Compound	Symmetry	Functional	Formation energy from the elements [eV per atom]
Ni₈Ge₈Te₇SeO₄₈	P312	r²SCAN+U	-1.40